At the transition-state theory on r²SCAN+rVV10 level, RuO4 adsorbed on a full inhibitor layer of 2,2,6,6-tetramethyl-3,5-heptanedione (enol) (bound by Hthd → C11H19O2* + ½ H2; 1.9 per nm²) on clean (0001) facet of Ru (surface cell area 1.57 nm²) (remark: not checked against measurements; the adsorbed precursor is ionized, so this holds only at about one per cell; with estimated vibrations) shows a Arrhenius activation energy of molecular desorption (250 °C) of 0.95 eV, a log10 of the prefactor of molecular desorption in s⁻¹ (250 °C) of 15.4, a log10 of the rate constant of molecular desorption in s⁻¹ (150 °C) of 4.1, a log10 of the rate constant of molecular desorption in s⁻¹ (250 °C) of 6.3 and a log10 of the rate constant of molecular desorption in s⁻¹ (350 °C) of 7.7.
At the transition-state theory on HSE06-D3(BJ)//r²SCAN+rVV10 level, MoO2Cl2 adsorbed on a full inhibitor layer of acetylacetone (enol) (bound by Hacac + NH2* → C5H7O2* + NH3; 3.4 per nm²) on amorphous Si3N4 with 4.3 NH2 and 4.3 NH per nm² (1.16 nm² cell) (remark: not checked against measurements; one patch of a glass that a learned potential made; the slab has a lower form; with estimated vibrations) shows a Arrhenius activation energy of molecular desorption (400 °C) of 0.86 eV, a log10 of the rate constant of molecular desorption in s⁻¹ (250 °C) of 9.0, a log10 of the rate constant of molecular desorption in s⁻¹ (400 °C) of 10.9 and a log10 of the rate constant of molecular desorption in s⁻¹ (550 °C) of 12.0.
At the transition-state theory on rev-vdW-DF2//r²SCAN+rVV10 level, (benzene)(1,3-cyclohexadiene)ruthenium adsorbed on a-TiO<sub>2</sub> (4.1 OH/nm²) (surface cell area 1.46 nm²) (remark: not checked against measurements; one patch of a glass that a learned potential made) shows a Arrhenius activation energy of molecular desorption (250 °C) of 0.84 eV, a log10 of the rate constant of molecular desorption in s⁻¹ (150 °C) of 7.8, a log10 of the rate constant of molecular desorption in s⁻¹ (250 °C) of 9.7, a log10 of the rate constant of molecular desorption in s⁻¹ (350 °C) of 11.0 and a log10 of the rate constant of molecular desorption in s⁻¹ (450 °C) of 11.9.
At the transition-state theory on ωB97M-V//r²SCAN+rVV10 level, methylsilane adsorbed on methylated amorphous SiO<sub>2</sub> with 2.8 × 10¹⁴ Si-CH<sub>3</sub>/cm² and 1.4 × 10¹⁴ OH/cm² (SiOCH model) (surface cell area 1.45 nm²) (remark: not checked against measurements; one patch of a glass that a learned potential made; the slab may have a lower form) shows a Arrhenius activation energy of molecular desorption (250 °C) of 0.33 eV, a log10 of the rate constant of molecular desorption in s⁻¹ (150 °C) of 11.0, a log10 of the rate constant of molecular desorption in s⁻¹ (250 °C) of 11.8, a log10 of the rate constant of molecular desorption in s⁻¹ (350 °C) of 12.3 and a log10 of the rate constant of molecular desorption in s⁻¹ (450 °C) of 12.6.
At the transition-state theory on optB88-vdW//r²SCAN+rVV10 level, HfI4 adsorbed on a full inhibitor layer of acetic acid (bound by AcOH → C2H3O2* + ½ H2; 6.7 per nm²), less one molecule per cell, on clean (111) facet of Cu (surface cell area 1.48 nm²) (remark: not checked against measurements; with estimated vibrations) shows a Arrhenius activation energy of molecular desorption (250 °C) of 0.73 eV, a log10 of the rate constant of molecular desorption in s⁻¹ (150 °C) of 9.0, a log10 of the rate constant of molecular desorption in s⁻¹ (250 °C) of 10.7 and a log10 of the rate constant of molecular desorption in s⁻¹ (350 °C) of 11.9.
At the transition-state theory on rev-vdW-DF2//r²SCAN+rVV10 level, (diisopropylamino)silane adsorbed on a full inhibitor layer of aniline (bound by aniline → C6H6N* + ½ H2; 2.0 per nm²), less one molecule per cell, on clean (110) facet of W (surface cell area 1.48 nm²) (remark: not checked against measurements; with estimated vibrations) shows a Arrhenius activation energy of molecular desorption (250 °C) of 3.24 eV, a log10 of the rate constant of molecular desorption in s⁻¹ (150 °C) of -19.8, a log10 of the rate constant of molecular desorption in s⁻¹ (250 °C) of -12.4 and a log10 of the rate constant of molecular desorption in s⁻¹ (350 °C) of -7.4.
At the transition-state theory on optB88-vdW//r²SCAN+rVV10 level, tetrakis(ethylmethylamido)hafnium adsorbed on bare amorphous Al2O3 (1.11 nm² cell) (remark: not checked against measurements; crowded by its periodic images; includes a rearrangement of the surface; one patch of a glass that a learned potential made) shows a Arrhenius activation energy of molecular desorption (250 °C) of 4.39 eV, a log10 of the rate constant of molecular desorption in s⁻¹ (150 °C) of -28.0, a log10 of the rate constant of molecular desorption in s⁻¹ (250 °C) of -18.0, a log10 of the rate constant of molecular desorption in s⁻¹ (350 °C) of -11.2 and a log10 of the rate constant of molecular desorption in s⁻¹ (450 °C) of -6.3.
At the transition-state theory on r²SCAN+rVV10 level, dicarbonyl(cyclopentadienyl)(ethyl)ruthenium adsorbed on a-Ta<sub>2</sub>O<sub>5</sub> (4.7 OH/nm²) (surface cell area 1.27 nm²) (remark: not checked against measurements; one patch of a glass that a learned potential made; the slab has a lower form) shows a Arrhenius activation energy of molecular desorption (250 °C) of 1.04 eV, a log10 of the prefactor of molecular desorption in s⁻¹ (250 °C) of 18.3, a log10 of the rate constant of molecular desorption in s⁻¹ (150 °C) of 5.9, a log10 of the rate constant of molecular desorption in s⁻¹ (250 °C) of 8.3, a log10 of the rate constant of molecular desorption in s⁻¹ (350 °C) of 9.9 and a log10 of the rate constant of molecular desorption in s⁻¹ (450 °C) of 11.0.